Al4GeSiAs4 (space group P3m1, #156) by DFT-HSE06 => calculated least direct gap 0.64 eV, density 3.73 g/cm³, energy above competing phases 21 meV/atom
Ba2ZrNbO6 (space group Fm-3m) by DFT-r2SCAN => root-mean-square Fermi velocity 5.25 10⁵ m/s, plasma frequency along a 3.42 eV, plasma frequency along b 3.42 eV, plasma frequency along c 3.42 eV